First-principles data

At the r²SCAN ΔSCF on r²SCAN+rVV10 geometries level, a Zr atom (bonded to 3 N, H and 2 C, and to W of the surface) of intact adsorbed ZrCp(NMe2)3 on bare W(110) (coverage 0.88 per nm²) (remark: its lab check passed, but had no case like this; partly dissociated, with a bond stretched by over 18%; its calibration, in a metal, may not carry over; less sure for a transition metal in a compound) shows a Zr 3d5/2 core-level binding energy relative to E$_{F}$ (calibrated against one experimental peak) of 180.05 eV.
At the HSE06 ΔSCF on r²SCAN+rVV10 geometries level, a surface Zr atom (bonded to 6 O; 1.2 Å below the adsorbate-free surface's top heavy atom) beside the adsorbed product of the step O-H* + (O)2Zr(C5H5)(NMe2)* → (O)3Zr(C5H5)* + HNMe2 (earlier: ZrCp(NMe2)3 binds at O-H and loses NMe2 as HNMe2, then the grafted group loses NMe2 as HNMe2 to another O-H) on surface-hydroxylated m-ZrO$_{2}$($\bar{1}$11) (4.5 OH_br/nm²) (coverage 0.75 per nm²) (remark: its lab check passed, but had no case like this; its calibration, in a metal, may not carry over; the product may have lower forms; less sure for a transition metal in a compound) shows a Zr 3d5/2 BE (vs. E$_{vac}$ of the adsorbate-free surface, one-point calibration to experiment) of 186.76 eV.
At the PBEsol ΔSCF on r²SCAN+rVV10 geometries level, a Zr atom (bonded to 3 N and C, and to 3 Co of the surface) of intact adsorbed ZrCp(NMe2)3 on Si-terminated bare CoSi$_{2}$(111) surface (outermost trilayer Si-Co-Si) (coverage 0.91 per nm²) (remark: its lab check passed, but had no case like this; partly dissociated, with a bond stretched by over 18%; its calibration, in a metal, may not carry over; less sure for a transition metal in a compound) shows a Zr 3d5/2 core-level binding energy relative to E$_{F}$ (calibrated against one experimental peak) of 180.36 eV.
At the r²SCAN ΔSCF on r²SCAN+rVV10 geometries level, a Zr atom (in C11H24N3Zr; bonded to 3 N and 5 C, and to O of the surface) of reacted ZrCp(NMe2)3 (turned into C11H24N3Zr (with H from the slab, on O)) on am-Al$_{2}$O$_{3}$ with a surface OH concentration of 7.2 per nm² (coverage 0.45 per nm²) (remark: its lab check passed, but had no case like this; one small patch, and a learned potential made the glass; the surface is metastable, as it has a lower form; its calibration, in a metal, may not carry over; other products may be lower; less sure for a transition metal in a compound) shows a Zr 3d5/2 BE (vs. E$_{vac}$ of the adsorbate-free surface, one-point calibration to experiment) of 186.32 eV.
At the HSE06 ΔSCF on r²SCAN+rVV10 geometries level, a Zr atom (in a molecule with no bond to the surface; bonded to 4 N) of intact adsorbed Zr(NMe2)4 on α-cristobalite SiO$_{2}$(101) surface with 2.4 OSi(CH3)3 and 2.4 OH groups per nm² (coverage 0.61 per nm²) (remark: its lab check passed, but had no case like this; one of several forms of this termination; its calibration, in a metal, may not carry over; less sure for a transition metal in a compound) shows a Zr 3d5/2 BE (vs. E$_{vac}$ of the adsorbate-free surface, one-point calibration to experiment) of 184.58 eV.